DFT results

Compound & Space group & Method & Remark & Result & lab value \\
\hline
Co$_{3}$Ge$_{4}$ & C2/m, monoclinic & DFT (r2SCAN) & - & ΔH$_{f}$ -0.02 eV per atom & - \\
BaHgS$_{2}$ (312) & I4/mcm, tetragonal & r2SCAN+rVV10 & perhaps lowered by a distortion & specific surface energy 0.54 J/m2 & - \\
epsilon-Ag$_{3}$Sn & Pmmn, orthorhombic & DFT (r2SCAN) & - & shear modulus 26 GPa; elastic modulus (E) 72 GPa & Young's modulus 99 GPa (296 K) \\
Rb$_{2}$BaTi$_{2}$O$_{6}$ & I4/mmm, tetragonal & DFT (r2SCAN) & - & bulk modulus B$_{0}$ 76 GPa & - \\